Computed values

Crystal & Space group & System & Method & Remark & Result \\
\hline
lithium metaniobate & R3c, No. 161 & LiNbO$_3$-type crystal, [2$\bar{1}$$\bar{1}$3] tensile test, cell otherwise free to relax & DFT-r2SCAN & not checked against measurements & engineering strain corresponding to the ideal tensile strength 8.8 % \\
loss of one H atom from adsorbed CCHOH to the Ru(0001) surface, leaving CCHO* and H* & - & - & harmonic transition-state theory on RPBE//rev-vdW-DF2 & - & log10(k$_1$/s⁻¹), forward step, T = 200 °C 7.2; log10(k$_1$/s⁻¹), forward step, T = 300 °C 8.3; log10(k$_1$/s⁻¹), forward step, T = 400 °C 9.1; log10 of the reverse reaction rate per site in s⁻¹ at unit coverages and 300 °C 7.9 \\
SiF$_4$ on an initially clean (110) surface of InP & - & molecular adsorbate, areal density 0.68 nm⁻² & r2SCAN+rVV10 & - & adsorbate net charge from Bader analysis -0.08 e; adsorption-induced vacuum level shift -0.07 eV \\
the gas-phase protolysis SiH3N(CH3)2 + HI → SiH3I + HN(CH3)2 & - & - & transition-state theory with Eckart tunneling on PW6B95-D3(BJ)//ωB97X-D3(BJ) & the same calculation in ωB97M-V missed its lab check on rates; overstated, as the saddle lies below the reactants & log₁₀[k$_∞$(100 °C)/(cm³ molec⁻¹ s⁻¹)] -11.5; log₁₀[k$_∞$(200 °C)/(cm³ molec⁻¹ s⁻¹)] -12.0; log₁₀[k$_∞$(300 °C)/(cm³ molec⁻¹ s⁻¹)] -12.3; log₁₀[k$_∞$(400 °C)/(cm³ molec⁻¹ s⁻¹)] -12.5 \\
amorphous oxide with a metal composition of In:Ga:Zn = 4:1:1 & - & Ga atom (with a share of the trapped electrons; neighbours O at 1.83, 1.87 and 1.93 Å; nearest metal Zn at 2.74 Å; 1.57 Å from the defect) at an O vacancy (charge 0; the missing O was bonded to 1 In, 1 Ga and 2 Zn; nearest metals Ga at 1.6 Å, In at 1.7 Å, Zn at 2.4 Å, Zn at 2.5 Å and Zn at 3.5 Å) & DFT-r2SCAN & such values missed their lab check; a learned potential made the glass; the sign means little, as η is near 1 & quadrupole interaction constant C_Q of the ⁷¹Ga nucleus 15.8 MHz; EFG tensor asymmetry 0.94 \\
Rh(111) (clean surface) & - & C atom (bonded to 3 H and C; 6.5 Å above the adsorbate-free surface's top heavy atom) of intact adsorbed Si(OEt)4, 1.01 nm⁻² coverage & r2SCAN ΔSCF on r2SCAN+rVV10 geometries & not checked against measurements; the hole is probably overscreened in this small cell; a charge-transfer final state, so the main line may lie higher & core-level C 1s binding-energy shift (relative to C bonded to 3 H and C in gaseous Si(OEt)4, after adding the adsorbate-free surface's work function) 1.40 eV; final-state (screening) part of the C 1s shift (relative to C bonded to 3 H and C in gaseous Si(OEt)4, after adding the adsorbate-free surface's work function) -0.93 eV \\
cubic boron monoarsenide & F$\bar{4}$3m, No. 216 & $\mathrm{W_{B}}$ defect, q = -1, W relaxed into a vacancy–W_i-like complex, phonon–electron scattering omitted, n$_{def}$ = 1 × 10^20 cm^-3 & r2SCAN + T-matrix and Boltzmann transport & this method missed its lab check on dopants that give free carriers; rough, as its electronic state depends on the k-points & average inverse relaxation time for phonon-defect scattering at 1.5 THz (force-constant change ΔK only) 3.9 ns⁻¹; average inverse relaxation time for phonon-defect scattering at 2 THz (force-constant change ΔK only) 85 ns⁻¹; average inverse relaxation time for phonon-defect scattering at 3 THz (force-constant change ΔK only) 200 ns⁻¹; average inverse relaxation time for phonon-defect scattering at 4 THz (force-constant change ΔK only) 130 ns⁻¹; average inverse relaxation time for phonon-defect scattering at 6 THz (force-constant change ΔK only) 150 ns⁻¹; average inverse relaxation time for phonon-defect scattering at 8 THz (force-constant change ΔK only) 140 ns⁻¹ \\
amorphous In-Zn-O with In:Zn = 2:1 & - & O atom (bonded to 4 In; 3.53 Å from the defect) at interstitial H (charge +1; as a hydroxyl; nearest metals Zn at 2.3 Å, In at 2.6 Å, In at 2.7 Å, In at 2.8 Å and In at 2.8 Å) & DFT-r2SCAN & such values missed their lab check; a learned potential made the glass & ¹⁷O quadrupole coupling C_Q (eQV_zz/h) -1.91 MHz; EFG tensor asymmetry 0.83 \\
clean monoclinic HfO$_2$(001) slab & - & surface Hf atom (bonded to 6 O, and to Cl of the adsorbate; 1.1 Å below the adsorbate-free surface's top heavy atom) beside reacted TiCl4 (split into Cl3Ti (on Hf and O) and Cl (on Hf)), 0.95 nm⁻² coverage & HSE06 ΔSCF on r2SCAN+rVV10 geometries & its lab check passed, but had no case like this; the surface is metastable, as it has a lower form; other products may be lower; less sure for a transition metal in a compound & Hf 4f7/2 core-level shift with respect to the substrate line -0.17 eV \\
gas-phase dissociation of the weakly bound complex SnCl$_2$(C$_2$H$_4$)⁻ into SnCl(C$_2$H$_4$) and Cl⁻ & - & - & ωB97M-V//ωB97X-D3(BJ) & not checked against measurements & dissociation energy at 0 K 1.61 eV \\
the gas-phase reaction As(iPr)3 → AsH(iPr)2 + propene & - & - & transition-state theory on CCSD(T)//PBE0-D3(BJ) & not checked against measurements & decadic logarithm of k∞ in s⁻¹ at a temperature of 200 °C -14.9; decadic logarithm of k∞ in s⁻¹ at a temperature of 300 °C -9.9; decadic logarithm of k∞ in s⁻¹ at a temperature of 400 °C -6.4 \\
the reaction SiCl3OCH(CH2N(CH3)2)(CH3)* → dmap* + SiCl3* on Ni/Si-terminated NiSi(111) & - & dmap: 1-dimethylamino-2-propoxide & rev-vdW-DF2 & not checked against measurements & reaction energy with each species adsorbed separately -0.82 eV \\